Q: What does r²SCAN+rVV10 give for the etch step *AsH + HBr(g) → Br (on 1 In) + *AsH-H (HBr splitting its H-Br bond; once the site has reacted with 1 HBr) on clean In₀.₅Ga₀.₅As(110) surface (A_cell = 1.46 nm²) (remark: the alloy is an ordered stand-in)?
A: The As-H distance at the transition state (a bond that the reaction forms) is 1.76 Å, the scissile Br–H bond length in the transition structure is 1.82 angstrom and the TS imaginary frequency (lower bound) is 395 1/cm.

Task: estimate the r²SCAN ΔSCF on r²SCAN+rVV10 geometries result for a C atom (bonded to N and 3 C; one of 2 alike) of intact adsorbed SiH2(NHtBu)2 on fluorinated m-HfO₂(-111) at a coverage of 18.3 F atoms nm⁻² (at a coverage of 0.76/nm²) (remark: its lab check passed, but had no case like this; the surface is metastable, as it has a lower form; a bond of the surface opens).
Answer: EB(C 1s) (adsorbate-free surface E_vac = 0, calibrated to one experimental line) 291.42 eV